First-principles data

1. amorphous phase of InGaZnO$_{4}$ (3 K/ps quench), O atom (neighbours Ga at 1.92 Å (which has 3 O), In at 2.22 Å (6 O), In at 2.24 Å (5 O), In at 2.24 Å (5 O); 2.85 Å from the defect) at an O vacancy holding one H (charge 0; as H on metal; the missing O was bonded to 3 Ga; nearest metals Ga at 1.7 Å, Ga at 1.9 Å, Ga at 2.2 Å, Ga at 3.0 Å and Zn at 3.4 Å): LAK on r²SCAN geometries (remark: not checked against measurements; a learned potential made the glass; this form is never the stable one in HSE06) ¹⁷O isotropic hyperfine coupling constant -37.5 MHz, ¹⁷O hyperfine tensor eigenvalue closest to zero -28.6 MHz, ¹⁷O HFC tensor principal value of intermediate magnitude -28.8 MHz, largest-magnitude principal value of the ¹⁷O hyperfine tensor -55.2 MHz
2. amorphous Ga-Zn oxide (Ga:Zn = 1:1), O atom (neighbours Ga at 1.85 Å (which has 4 O), Zn at 1.94 Å (4 O), Zn at 1.98 Å (4 O), Zn at 2.27 Å (3 O); 4.71 Å from the defect) at an O vacancy holding one H (charge 0; as H on metal; the missing O was bonded to 1 Ga and 3 Zn; nearest metals Zn at 1.9 Å, Zn at 2.1 Å, Ga at 2.1 Å, Zn at 3.0 Å and Ga at 3.3 Å): LAK on r²SCAN geometries (remark: not checked against measurements; a learned potential made the glass; the structure isn't a minimum in HSE06; it may ionize in a larger cell; this form is never the stable one in HSE06) ¹⁷O isotropic hyperfine coupling constant -111 MHz, ¹⁷O hyperfine tensor eigenvalue closest to zero -105 MHz, ¹⁷O HFC tensor principal value of intermediate magnitude -105 MHz, largest-magnitude principal value of the ¹⁷O hyperfine tensor -124 MHz
3. In-Ga-Zn oxide (amorphous, 2:3:1 metal atomic ratio), O atom (neighbours Ga at 1.89 Å (which has 3 O), Zn at 1.99 Å (4 O), Zn at 2.01 Å (4 O), Zn at 2.20 Å (5 O); 3.11 Å from the defect) at an O vacancy (charge +1; the missing O was bonded to 1 In and 2 Ga; nearest metals In at 1.4 Å, Ga at 2.0 Å, Ga at 2.4 Å, In at 3.3 Å and Zn at 3.5 Å): HSE06 on r²SCAN geometries (remark: not checked against measurements; a learned potential made the glass; this form is never the stable one in HSE06) ¹⁷O isotropic hyperfine coupling constant -36.9 MHz, ¹⁷O hyperfine tensor eigenvalue closest to zero -26.3 MHz, ¹⁷O HFC tensor principal value of intermediate magnitude -26.7 MHz, largest-magnitude principal value of the ¹⁷O hyperfine tensor -57.7 MHz
4. amorphous oxide of Ga and Zn in the atomic ratio 5:1, O atom (neighbours Ga at 1.82 Å (which has 3 O), Ga at 1.82 Å (4 O), Zn at 2.17 Å (4 O); 2.9 Å from the defect) at an O vacancy with one H 2.3 Å away (charge 0; as H on metal; the missing O was bonded to 3 Ga; the metals nearest to the vacant site are Ga at 1.8 Å, Ga at 2.0 Å, Ga at 2.2 Å, Ga at 3.1 Å and Zn at 3.4 Å): HSE06 on r²SCAN geometries (remark: not checked against measurements; a learned potential made the glass; this form is never the stable one in HSE06) ¹⁷O isotropic hyperfine coupling constant -35.1 MHz, ¹⁷O hyperfine tensor eigenvalue closest to zero -23.4 MHz, ¹⁷O HFC tensor principal value of intermediate magnitude -24.3 MHz, largest-magnitude principal value of the ¹⁷O hyperfine tensor -57.6 MHz